DFT (r2SCAN) gives ordered Si0.5Ge0.3Sn0.2 (R3m) a cell length a of 4.057 Å and a unit cell dimension c of 49.76 Å.